At the MS2 level, orthorhombic BaSrRhH₅ (Imm2) (ε = +2.4% along [100], all other strain components zero) shows an electron effective mass m* of 0.74 m_0.

According to HSE, monoclinic Ag₂ZnAsSeS₃ (Cm) (67% unlike-species pairs, Cm ordering) (remark: doubtful: the cells may differ in a second way, such as a distortion that only some of them made, so their differences needn't come from the stated change) has a theoretical energy band gap of 0.0 eV.

According to r2SCAN+rVV10, monoclinic Cs₂Ge₂Se₅ (P2₁/c) has a theoretical minimum direct energy gap of 2.320 eV.

According to GAM, monoclinic C₆Cl₂N₂S₄ (P2₁/c) (external pressure of 2 GPa) has an electron effective mass m* of 1.24 m_0.

At the rVV10 level, C18H14O2Se2 (P-1) (at 2 GPa) shows an atomic volume of 10 Å3/atom.

At the rVV10 level, C7H6N4Se3 (P-1) (remark: doubtful) shows an orientationally averaged effective hole mass (harmonic average) of 4.354 m_0.

At the vdW-DF-cx level, monoclinic WVS₄ (Cm) (with the lattice vectors of WMoS₄) shows a density of states within about 0.2 eV of the Fermi energy of 0.518 states/eV per atom.

At the GGA-PBEsol level, monoclinic C₄H₇I₂NSe₂ (Cc) shows an enthalpy of formation of -0.1 eV per atom.

At the HSE level, tetragonal CdCuAs (I4₁md) shows a theoretical energy band gap of 0.0 eV.

According to r²SCAN, CrC (I41/amd) (on the lattice of CrB) (remark: doubtful: a control may not isolate what it is meant to, or may not be quite as described) has a density of states within about 0.2 eV of the Fermi energy of 0.583 states/eV per atom, a spin polarisation in the vicinity of the Fermi level of 0.33 % and a maximum atom-resolved spin moment of 1.906 Bohr magnetons.

At the r2SCAN+D3(BJ) level, C5H4N2O2 (P21/m) (-3% uniaxial strain along [010], other dimensions held) (remark: doubtful) shows an electron effective mass m* of 2.98 m_0.

At the GGA-PBEsol level, rhombohedral Pb₂STe (R3m) shows an atomic volume of 29 Å3/atom.

According to WC, monoclinic Ti₄Si₃Ge (P2/m) (+4.5% uniaxial deformation along [100]) (remark: doubtful) has a strain energy of 9.907 meV/atom.

At the DFT-LDA level, orthorhombic Cd₄HgS₄Te (Imm2) (remark: doubtful: it includes the strain energy of another functional's geometry) shows an enthalpy of formation of -0.5 eV per atom.

According to HSE06+D3(BJ), C8H8BrNSe2 (P21) has an electron effective mass m* of 2.23 m_0.

At the TASK level, HgWO4 (Cmcm) shows a theoretical minimum direct energy gap of 2.069 eV.